AlO(OH) in Cmc21 by r²SCAN+rVV10 and r²SCAN → αe 1.74, binding energy of the electron polaron 193 meV, electron-polaron mass m_pol 0.63 m_0, hole polaron coupling constant (Froehlich alpha) 3.50, polaronic binding energy of a hole 405 meV, average ħω_LO 109 meV
Ca2La3Sb3O14 in R-3m, at 600 K by r²SCAN → cubic anharmonic force as a percentage of the harmonic force at classical thermal displacements 21, 100 × τ_4ph⁻¹/τ_total⁻¹ for heat-carrying modes 23, percentage contribution of tunneling to thermal conductivity 37